Formula; Symmetry; Method; Assured p-type complexity factor at the HSE06 level; Assured DOS mass md* for holes from HSE06 [mₑ]; n-type Fermi surface complexity factor Nv*K* from HSE06; HSE06 electron effective mass along the lightest direction [mₑ]; Largest principal electron effective mass (HSE06) [mₑ]; min[E_CB2(k) − E_CB1(k)] for k near the CBM (HSE06) [eV]
CaPbSe2; R-3m; hybrid DFT (HSE06); 0.9; 0.25; 1.1; 0.18; 0.76; 1.36
Zn₂SnP₂Te; I-4m2; hybrid DFT (HSE06); 0.8; 0.30; 1; 0.15; 0.19; 0.38
TlPbF₃; R3m; hybrid DFT (HSE06); 1.1; 1.99; 3; 0.76; 1.25; 0.51